Simulation summary

Boron substituting for magnesium neighboring boron substituting for magnesium in magnesium oxide (MgO) (charge +1, spin 1/2, about C2 symmetry, nucleus: Mg with 6 O at 2.00 to 2.15 Å and 1 B at 2.43 Å, 2.43 Å from the atom with the most spin, mean of 2 alike) was studied in r²SCAN on HSE06 geometries (remark: this charge is never the stable one), where its quadrupole coupling eQVzz/h of ²⁵Mg equals -5.59 MHz and its net spin on the atom (in its Voronoi cell) equals 0.002 electrons.